Calculated properties

Crystal & Space group & Case & Theory & Remark & Result \\
\hline
CdClO₂Sb & P2₁/m & - & MACE-MPA-0 (machine-learned potential) & - & lowest optical phonon at the zone centre (negative if imaginary) 66.52 cm⁻¹ \\
Ruddlesden-Popper Ba₂O₄Sn & I4/mmm & substitutional Hf on the Sn site (HfSn), 1 in 5 & HSE & - & computed widest gap near the Fermi level 4.746 eV; computed gap between filled and empty levels 4.746 eV \\
Cd₃Te₅Zn₂(010) slab & Cm & 6.7 Å film & GGA-PBEsol & - & ionization energy 5.24 eV \\
HfO₄V(010) slab & P2/c & 10.2 Å film & GGA-PBEsol & - & surface energy 0.86 J/m2 \\
Ga₃InPSb₃(010) slab & P1 & 6.4 Å film & GGA-PBEsol & - & ionization energy 4.72 eV \\
MnNi₁₄V & P4/mmm & neutral B interstitial (Bᵢ), 32-atom cell & r²SCAN & doubtful & largest shift of a host atom 0.147 Å \\
LaMg₂Pt₂ & P2/m & substitutional In on the Mg site (InMg), 1 in 12 & HSE & - & density of states within about 0.4 eV of the Fermi level 0.435 states/eV per atom \\
AlZnZr₂ & Amm2 & - & r²SCAN & - & density of states within about 0.2 eV of the Fermi level 0.959 states/eV per atom; mean Fermi velocity 3.351 10⁵ m/s \\
Br₂NbO & - & substitutional In on the Nb site (InNb) in a sheet, 1 in 8 & PET-OMAD-S (machine-learned potential) & - & substitution energy 2.38 eV \\
AgSbSn₂(112̄0) slab & R3̄m & 6.3 Å film & HSE & - & computed band gap 0.00 eV \\
BaIrP(001) slab & Cmce & 7.7 Å film & HSE & doubtful: it includes the strain energy of another functional's geometry & surface energy 1.36 J/m2 \\
AuPd₁₂Sn₃ & P4/mmm & substitutional Pt on the Pd site (PtPd) (site 2 of 5), 1 in 24 & GGA-PBEsol & - & density of states within about 0.4 eV of the Fermi level 0.727 states/eV per atom \\
AsCNbTi & P6₃mc & neutral vacant Nb site (VNb), 32-atom cell, from the pure elements & r²SCAN & - & defect formation energy 4.59 eV \\
Cu2Cr3TaS8 & R-3m & Cd substituting for Cr, 1 in 6 & r²SCAN & not the ground state & density of states within about 0.4 eV of the Fermi level 0.321 states/eV per atom; spin polarisation near the Fermi level 46.15 %; net spin moment of the cell 14.25 μB; largest spin moment on one atom 2.890 μB \\
BGa₂N₂P & Imm2 & - & SevenNet-0 (machine-learned potential) & - & shear modulus (Hill average) 34.30 GPa; Young's modulus (Hill average) 93.07 GPa; Poisson's ratio (Hill average) 0.357; longitudinal speed of sound in a polycrystal 5.600 km/s; transverse speed of sound in a polycrystal 2.644 km/s; elastic Debye temperature 389.1 K \\
C₂Hf₂SiZr₂ & Cmcm & - & r²SCAN+SOC & - & density of states within about 0.4 eV of the Fermi level 0.421 states/eV per atom \\
Ni₂Si₃ & P6₃/mmc & substitutional Al on the Ni site (AlNi), 1 in 12 & GGA-PBEsol & - & density of states within about 0.4 eV of the Fermi level 0.278 states/eV per atom \\
Hf₆In₂Pd & P6̄2m & neutral vacant Hf site (VHf) (13-fold site), 27-atom cell & r²SCAN & - & mean outward shift of the defect site's first shell of neighbours -0.011 Å; largest shift of a host atom 0.236 Å \\
CoRh & - & (110)-oriented slab, about 9 Å thick ({100} on the underlying cubic axes), with Al for the outermost Co & HISS & - & net moment 0.97 μB/atom \\
AlRuZr & Cmcm & - & optPBE-vdW & - & density of states within about 0.2 eV of the Fermi level 0.579 states/eV per atom \\
Ga3AlP2Sb2 & C2 & neutral Al vacancy, 32-atom cell & HSE & - & computed widest gap near the Fermi level 0.716 eV; computed gap between filled and empty levels 0.000 eV \\
Nb₃Pt₂V₃ & R32 & - & HSE & - & density of states within about 0.2 eV of the Fermi level 0.998 states/eV per atom \\
Nb₂Pt₅Ta₂ & Immm & - & DFT-LDA & doubtful: it includes the strain energy of another functional's geometry & energy of mixing from Ta4Pt5 and Nb4Pt5 in the I4/mmm structure -1.134 meV/atom \\
BiHf₂SbTi₂(100) slab & I4mm & 5.9 Å film & r²SCAN+SOC & doubtful: the cells may differ in a second way, such as a distortion that only some of them made, so their differences needn't come from the stated change & work function 3.89 eV \\